Calculated properties

free-standing (001) slab of polar orthorhombic (Pca21) HfO₂ with 12 cation layers, polar axis [001], no adsorbates, faces labeled by the initial (as-cut) polarization direction by r2SCAN+rVV10 (remark: not checked against measurements; the film left that phase as it relaxed, and what it became depends on the search; the phase may yet survive in DFT; a lower form may have been missed) → cation interlayer distance d_1,2, counted from the positive polar face 2.656 angstrom, cation interlayer distance d_2,3, counted from the positive polar face 2.638 angstrom, cation interlayer distance d_3,4, counted from the positive polar face 2.620 angstrom, cation interlayer distance d_4,5, counted from the positive polar face 2.625 angstrom, cation interlayer distance d_5,6, counted from the positive polar face 2.612 angstrom, cation interlayer distance d_6,7, counted from the positive polar face 2.602 angstrom